Pd3Al in P4/mbm, neutral Pd vacancy (13-fold site), 32-atom cell, Pd-rich; r2SCAN+SOC (remark: doubtful: it includes the strain energy of another functional's geometry); formation energy 1.56 eV
La$_3$Ru$_2$Sn$_7$ in P2/m, As$_{\mathrm{Sn}}$ center (site 2 of 4), 1/14 substitution; DFT (PBEsol); substitution energy E$_{sub}$ -0.38 eV
PdSnS$_4$ in C2/m; DFT-LDA; calculated largest energy gap near the Fermi level 0.483 eV; calculated occupied-unoccupied gap 0.483 eV
Cd2Hg5Te7 in I-4m2, neutral Cd vacancy, 28-atom cell, from the pure elements; r2SCAN+D4 (remark: doubtful: it includes the strain energy of another functional's geometry); formation energy 2.79 eV
(100)-oriented WMo$_2$Ge$_4$Si$_2$ surface in Fmm2, film thickness 9.2 Å; DFT (PBEsol); surface energy σ 2.08 J m-2
MgYRh$_2$Si$_2$ in C2/m; PBEsol+DMFT; calculated E$_{gap}$ 0.00 eV
NiS$_2$ (nickel disulfide), Ir$_{\mathrm{Ni}}$ center in a sheet, 1/8 substitution; PBEsol+DMFT; largest lasting magnetic moment of any d shell in the paramagnetic regime 0.077 μ_B; largest instantaneous d-shell magnetic moment 0.971 μ_B
Ir3Co in Pmmm, Ru substituting for Co, 25% Ru; HSE06 hybrid DFT; electronic DOS in a window of about ±0.4 eV centered on the Fermi energy 0.570 states/eV per atom; degree of spin polarisation around E$_F$ -0.03 %; net spin magnetisation per cell 6.779 μ_B; highest spin moment of any atom 2.321 μ_B
cubic perovskite BaNbO$_3$, As$_{\mathrm{Nb}}$ center, 1/7 substitution; DFT (PBEsol); substitution energy E$_{sub}$ 4.81 eV
(010)-oriented Zr$_3$NbN$_3$ surface in Cmcm, film thickness 9.0 Å; DFT (PBEsol); surface energy σ 1.73 J m-2
(100)-oriented MgMnSi surface in P4/nmm, film thickness 7.6 Å; HSEsol (remark: doubtful: it includes the strain energy of another functional's geometry); surface energy σ 1.34 J m-2
NbWS$_3$Se in Pm, V$_{\mathrm{W}}^{0}$ center, 36-atom supercell; r2SCAN+D3(BJ); electronic DOS in a window of about ±0.4 eV centered on the Fermi energy 0.477 states/eV per atom
(110)-oriented PtAgCu$_2$ surface in P4/mmm, film thickness 5.9 Å; EV93; WF 4.22 eV
Ba$_2$AgIn$_7$ in P$\bar{4}$m2, V$_{\mathrm{In}}^{0}$ center (site 1 of 5), relative to the pure elements, supercell of 30 atoms; r2SCAN+SOC (remark: doubtful: it includes the strain energy of another functional's geometry); formation energy 1.04 eV
Sc$_4$Hf$_4$BiAs$_3$ in I4mm; DFT (PBEsol); formation energy per atom -0.77 eV atom⁻¹
BaMgRu$_2$O$_8$ in I$\bar{4}$; TASK; net spin moment 0.17 μB/atom